We ran r2SCAN on CsNa4H5 in C2/m, monoclinic and found that its static dielectric constant κ is 10.